rhombohedral CaMgTi2O6 (space group R3, no. 146), Ga_Mg center, 1-in-4 replacement; HLE17; cell spin magnetic moment 1 μB; maximum spin magnetic moment on a single atom 0.177 μB
TaNb4VN6 (space group R3), Fe substituting for V, 1 in 4; HSEsol; cell spin magnetic moment 2.641 μB; maximum spin magnetic moment on a single atom 3.379 μB